{"formula": "rhombohedral SiSTe", "sg": "R-3m, no. 166", "xc": "r2SCAN+D3(BJ)", "mass per unit volume [g/cm3]": 4.614, "average nearest-neighbor distance [angstrom]": 2.472, "unit cell dimension a [angstrom]": 3.513, "unit-cell parameter c [angstrom]": 37.93, "⟨d_NN⟩ (Si site, 3-fold coordination) [angstrom]": 2.379}
{"formula": "hexagonal dihafnium sulfide", "sg": "P63/mmc, no. 194", "case": "under biaxial strain of +2.4% in the (10-10) plane, other dimensions fixed", "xc": "MACE-MPA-0 (machine-learned potential)", "remark": "without LO-TO splitting", "highest optical phonon frequency at Γ [cm-1]": 258}